Crystal; Space group; Case; Functional; Remark; Result
MgCuAl; #63; -; optB88-vdW; -; D(E) averaged from about 0.2 eV below to about 0.2 eV above EF 0.269 states/eV per atom
Pb4SiGe3; P3m1; -; r2SCAN+SOC; -; D(E) averaged from about 0.2 eV below to about 0.2 eV above EF 0.162 states/eV per atom
WV2S2Se4; Cm; on the lattice of WMo2S2Se4; LDA; -; "D(E) averaged from about 0.2 eV below to about 0.2 eV above EF 0.634 states/eV per atom; highest spin moment of any atom 0.000 μB"
Li5Ag; #189; -; PBEsol; -; "D(E) averaged from about 0.2 eV below to about 0.2 eV above EF 0.407 states/eV per atom; VRH shear modulus G 9.08 GPa; Young's modulus (Voigt–Reuss–Hill average) 23.97 GPa; stiffness matrix element C11 32.92 GPa; stiffness matrix element C12 20.56 GPa; stiffness matrix element C13 10.96 GPa"
β-Sn; I41/amd; +1% uniaxial strain along [001]; HSE06; -; "D(E) averaged from about 0.2 eV below to about 0.2 eV above EF 0.414 states/eV per atom; average band velocity magnitude at EF 14.27 10⁵ m/s; strain energy per atom 0.614 meV atom⁻¹; applied uniaxial stress (σ > 0 for tension) 0.828 GPa"
CrNi; P4/mmm; -; SOGGA11; -; "D(E) averaged from about 0.2 eV below to about 0.2 eV above EF 1.499 states/eV per atom; average band velocity magnitude at EF 2.338 10⁵ m/s"
Ti3C2; #160; -; HISS; -; D(E) averaged from about 0.2 eV below to about 0.2 eV above EF 0.401 states/eV per atom
BaGeF; #166; -; rev-vdW-DF2; -; D(E) averaged from about 0.2 eV below to about 0.2 eV above EF 0.108 states/eV per atom
ZrHf3Al2C2; #156; -; r²SCAN; -; D(E) averaged from about 0.2 eV below to about 0.2 eV above EF 0.292 states/eV per atom
In3AuAs4; #121; -; r2SCAN+SOC; -; D(E) averaged from about 0.2 eV below to about 0.2 eV above EF 0.503 states/eV per atom
GaAl3N3As; #38; -; OFR2; -; D(E) averaged from about 0.2 eV below to about 0.2 eV above EF 0.082 states/eV per atom
HfZrSe3Te; P3m1; +2% biaxial strain in the (0001) plane; optPBE-vdW; -; "D(E) averaged from about 0.2 eV below to about 0.2 eV above EF 0.148 states/eV per atom; strain energy per atom 6.970 meV atom⁻¹; avg. in-plane stress (+ = tension) 2.030 GPa"
ZrPt5As; P4/mmm; -; r2SCAN+rVV10; -; D(E) averaged from about 0.2 eV below to about 0.2 eV above EF 0.357 states/eV per atom
TaWMo2N4; P-3m1; at 12 GPa; LDA; -; D(E) averaged from about 0.2 eV below to about 0.2 eV above EF 0.314 states/eV per atom
Sc3Ag2Zn; P4/mmm; on the lattice of Sc3Cu2Zn; LDA; -; D(E) averaged from about 0.2 eV below to about 0.2 eV above EF 0.809 states/eV per atom
Y2CuIn; #225; -; WC; -; "D(E) averaged from about 0.2 eV below to about 0.2 eV above EF 0.863 states/eV per atom; average band velocity magnitude at EF 2.197 10⁵ m/s"
Li2SnSTe2; #156; -; PBEsol; -; "D(E) averaged from about 0.2 eV below to about 0.2 eV above EF 0.497 states/eV per atom; VRH shear modulus G 11.40 GPa; Young's modulus (Voigt–Reuss–Hill average) 30.65 GPa; stiffness matrix element C11 44.41 GPa; stiffness matrix element C12 28.98 GPa; stiffness matrix element C13 25.30 GPa"
Zr2NbMoC3; #160; -; r²SCAN; -; D(E) averaged from about 0.2 eV below to about 0.2 eV above EF 0.464 states/eV per atom
V4PtZn; #123; -; BEEF-vdW; -; D(E) averaged from about 0.2 eV below to about 0.2 eV above EF 1.101 states/eV per atom
LiAgCu; P3m1; -; r2SCAN+D3(BJ); -; "D(E) averaged from about 0.2 eV below to about 0.2 eV above EF 0.269 states/eV per atom; average band velocity magnitude at EF 10.89 10⁵ m/s; free-carrier plasma energy averaged over all directions 7.872 eV; ħω_p,ab 8.759 eV; unscreened plasma frequency along c 5.699 eV; directionally averaged resistivity–mean free path product 8.899 10⁻¹⁶ Ω m²"
CaZrIr2; #123; biaxially strained by -3% in the (001) plane; r²SCAN; -; "D(E) averaged from about 0.2 eV below to about 0.2 eV above EF 0.329 states/eV per atom; strain energy per atom 26.56 meV atom⁻¹; avg. in-plane stress (+ = tension) -7.422 GPa"
Sr2IrCuN2; #47; same cell size and shape as Ca2IrCuN2; HSE06; -; D(E) averaged from about 0.2 eV below to about 0.2 eV above EF 0.111 states/eV per atom
indium bismuthide (InBi); #129; (001) plane strained biaxially by +2.4%, remaining dimensions unchanged; WC; doubtful; D(E) averaged from about 0.2 eV below to about 0.2 eV above EF 0.319 states/eV per atom
HfZrMoRh; #99; under 3 GPa; r2SCAN+SOC; -; "D(E) averaged from about 0.2 eV below to about 0.2 eV above EF 0.769 states/eV per atom; average band velocity magnitude at EF 3.450 10⁵ m/s"
HfCo3B; Pm-3m; -; HISS; doubtful: the average over energy may be far from the value at the Fermi level itself, and can even change the other way; D(E) averaged from about 0.2 eV below to about 0.2 eV above EF 0.090 states/eV per atom
Pd2GaSi; #123; -; SCAN+rVV10; -; "D(E) averaged from about 0.2 eV below to about 0.2 eV above EF 0.288 states/eV per atom; average band velocity magnitude at EF 8.546 10⁵ m/s"
HfNi2As2; #164; -; PBEsol; -; "D(E) averaged from about 0.2 eV below to about 0.2 eV above EF 0.567 states/eV per atom; stiffness matrix element C11 246.3 GPa; stiffness matrix element C12 131.4 GPa; stiffness matrix element C13 104.0 GPa; stiffness matrix element C33 229.4 GPa; stiffness matrix element C44 -10.80 GPa"
Sc3SbSe2; #71; under 0.5 GPa; r2SCAN+rVV10; -; D(E) averaged from about 0.2 eV below to about 0.2 eV above EF 0.512 states/eV per atom
diyttrium carbide (Y2C); #164; -; HISS; -; "D(E) averaged from about 0.2 eV below to about 0.2 eV above EF 0.602 states/eV per atom; average band velocity magnitude at EF 2.532 10⁵ m/s"
BaCa4Cd; #123; -; r2SCAN+D3(BJ)+SOC; -; D(E) averaged from about 0.2 eV below to about 0.2 eV above EF 1.053 states/eV per atom
RuGa2Al6; #189; -; rev-vdW-DF2; -; D(E) averaged from about 0.2 eV below to about 0.2 eV above EF 0.269 states/eV per atom
SrLa2InN; #123; -; BLYP; -; D(E) averaged from about 0.2 eV below to about 0.2 eV above EF 0.607 states/eV per atom